DFT results

| Compound | Symmetry | Method | Average volume per atom [Å³ per atom] |
|---|---|---|---|
| Pd4Ag2ZnHg | P4/mmm | PET-MAD-S 1.6 (machine-learned potential) | 16.0 |